Simulation summary

Cs2CdSnTeSe3 [P21, #4] by r2SCANh (remark: doubtful: it includes the strain energy of another functional's geometry) => energy difference ΔE with respect to the Cm ordered configuration -2.362 meV per atom